Within HSE06 hybrid DFT, an atomically thin sheet of indium gallium selenide InGaSe$_{2}$ (remark: doubtful) is found to have an EA of 3.9 eV. Within GGA-PBE, the sodium lithium aluminum sulfide NaLiAl$_{2}$S$_{4}$ (P3m1) (periodic 1/1 multilayer) is found to have an average volume per atom of 22 Å^3/atom.